{"formula": "a single Fe adatom at a B step (with a triangular microfacet) of Ti(0001)", "xc": "DFT (PBEsol)", "remark": "the adatom is metastable, as it's lower once it enters or rearranges the surface; functionals disagree on its spin", "first-neighbour Ti distance at the step foot [Å]": 2.08, "absolute value of the Hirshfeld magnetic moment at the step's foot [Bohr magnetons]": 0.00}